DFT results

parallel vdW bilayer with the lower WSe₂ layer on AbA sites and the upper MoSe₂ layer on CaC sites, stacking listed bottom to top, anions in uppercase, strained to a common in-plane lattice constant, symmetric dual-gate doping, electronic temperature 300 K, fixed atomic positions | rev-vdW-DF2 (remark: not checked against measurements) | fraction of the added charge held by layer 1 from the bottom with the stack doped to 0.3×10¹³ electrons per cm²: 0.21 | fraction of the added charge held by layer 2 from the bottom with the stack doped to 0.3×10¹³ electrons per cm²: 0.79 | fraction of the added charge held by layer 1 from the bottom with the stack doped to 1×10¹³ electrons per cm²: 0.22 | fraction of the added charge held by layer 2 from the bottom with the stack doped to 1×10¹³ electrons per cm²: 0.78 | fraction of the added charge held by layer 1 from the bottom with the stack doped to 3×10¹³ electrons per cm²: 0.26 | fraction of the added charge held by layer 2 from the bottom with the stack doped to 3×10¹³ electrons per cm²: 0.74